Simulation summary

r2SCAN run on Al₂InSb₃ in Cc, Pb substitutional on In, on 1 of 6 sublattice sites finished: length of lattice vector a = 7.733 Å, cell parameter along the b axis = 13.44 Å, cell length c = 7.718 Å, ⟨d_NN⟩ (dopant site, 4-fold coordination) = 2.968 Å, relative change in mean atomic volume = 1.054 %
r2SCAN run on Ti2TaSb in P42/mmc finished: length of lattice vector a = 5.200 Å, cell length c = 5.284 Å
r2SCAN run on ZnK₂O₂ in Ibam, Ag substitutional on K, on 1 of 12 sublattice sites finished: length of lattice vector a = 6.043 Å, cell parameter along the b axis = 10.14 Å, cell length c = 5.413 Å, ⟨d_NN⟩ (dopant site, 10-fold coordination) = 2.856 Å, relative change in mean atomic volume = -0.645 %
r2SCAN run on chalcopyrite SnCdP₂ in I4̄2d, Au substitutional on Cd, on 1 of 8 sublattice sites finished: length of lattice vector a = 5.884 Å, cell length c = 11.67 Å, ⟨d_NN⟩ (dopant site, 4-fold coordination) = 2.450 Å, relative change in mean atomic volume = -1.090 %
PBEsol run on Co3Ni4Cu in P4mm finished: length of lattice vector a = 2.452 Å, cell length c = 13.98 Å
r2SCAN run on AlNiRhY₂ in Imm2 finished: length of lattice vector a = 4.149 Å, cell parameter along the b axis = 8.398 Å, cell length c = 5.564 Å, density = 6.277 g/cm3, mean nearest-neighbour distance = 2.659 Å, shortest interatomic distance = 2.489 Å
r2SCAN run on GaIn₃S₄ in P2/m, Te substitutional on S (site 1 of 4), on 1 of 16 sublattice sites finished: length of lattice vector a = 4.869 Å, cell parameter along the b axis = 3.903 Å, cell length c = 20.86 Å, ⟨d_NN⟩ (dopant site, 3-fold coordination) = 2.816 Å, relative change in mean atomic volume = 3.040 %
r2SCAN run on tetragonal InAgS₂, Pb substitutional on In, on 1 of 8 sublattice sites finished: length of lattice vector a = 5.902 Å, cell length c = 11.47 Å, ⟨d_NN⟩ (dopant site, 4-fold coordination) = 2.687 Å, relative change in mean atomic volume = 1.459 %
r2SCAN run on Sn₂CdO₂Br₂, sheet finished: length of lattice vector a = 3.733 Å, cell parameter along the b axis = 12.70 Å, thickness d from the bottommost to the topmost atom = 3.979 Å
r2SCAN run on Mg2Cd2HgTe5 in Cm finished: length of lattice vector a = 7.974 Å, cell parameter along the b axis = 23.09 Å, cell length c = 4.624 Å
rVV10 run on NpO2F2 in R-3m finished: length of lattice vector a = 4.235 Å, cell length c = 14.88 Å, density = 6.620 g/cm3, mean nearest-neighbour distance = 2.043 Å, mean interlayer spacing ⟨d⟩ = 4.958 Å; vs observed: a = 4.178, c = 15.8 Å (UO2F2 type), density 6.41 g/cm³ (calculated from X-ray cell, X-ray diffraction)
r2SCAN run on alpha-V₂O₅ in Pmmn, H substitutional on O (1-fold site), H doping level: 10% finished: length of lattice vector a = 3.600 Å, cell parameter along the b axis = 11.66 Å, relative change in mean atomic volume = -4.249 %
r2SCAN run on Ni₂SrP₂ in I4/mmm finished: length of lattice vector a = 3.886 Å, cell length c = 11.13 Å, density = 5.275 g/cm3, mean nearest-neighbour distance = 2.429 Å, shortest interatomic distance = 2.230 Å
r2SCAN run on Co₅Ta₄Sb₅ in I4̄, Ni substitutional on Co (7-fold site), on 1 of 10 sublattice sites finished: length of lattice vector a = 9.269 Å, cell length c = 5.916 Å, ⟨d_NN⟩ (dopant site, 7-fold coordination) = 2.542 Å, relative change in mean atomic volume = 0.232 %
r2SCAN run on NaHF₂ in R3̄m, Mg substitutional on Na, on 1 of 8 sublattice sites finished: length of lattice vector a = 3.443 Å, cell length c = 13.55 Å, ⟨d_NN⟩ (dopant site, 6-fold coordination) = 2.011 Å, relative change in mean atomic volume = 1.250 %
HSE06 run on VMgI₄, sheet finished: length of lattice vector a = 4.145 Å, cell parameter along the b axis = 7.162 Å, thickness d from the bottommost to the topmost atom = 3.286 Å